DFT results

half-Heusler PtTiGe [F4̄3m], +0.8% strain applied along the [001] axis | PET-OMAD-S (machine-learned potential) | energy relative to the unstrained cell: 0.356 meV/atom | uniaxial stress, positive in tension: 0.829 GPa
WTaSSe₃ [P3m1] | rVV10 | formation energy: -0.67 eV/atom
NbTaAs₂ [Imm2] | optB88-vdW | shear modulus (Hill average): 88.46 GPa | Young's modulus (Hill average): 225.6 GPa | Poisson's ratio (Hill average): 0.275 | longitudinal speed of sound in a polycrystal: 5.397 km/s | transverse speed of sound in a polycrystal: 3.005 km/s | elastic Debye temperature: 380.4 K
Ga₂TeSe [P6̄m2], P6̄m2-type order, 5% pairs of dissimilar atoms | PET-OMat-S (machine-learned potential) (remark: doubtful: it includes the strain energy of another functional's geometry) | energy relative to the P-6m2 order with 30% unlike pairs: 1.140 meV/atom